First-principles data

Tin incorporated on the germanium sublattice in a sheet of Al2PbGeI2 (1-in-4 replacement) was studied in DFT (PBEsol) (remark: doubtful: it includes the strain energy of another functional's geometry), where its substitution energy equals 0.09 eV.
Within MACE-MPA-0 (machine-learned potential), a neutral vacancy on the silicon sublattice (site 3 of 3) in monoclinic Ge3Si3N8 (Pm) (28-atom supercell, elemental reference states) is found to have a formation energy of 11.24 eV.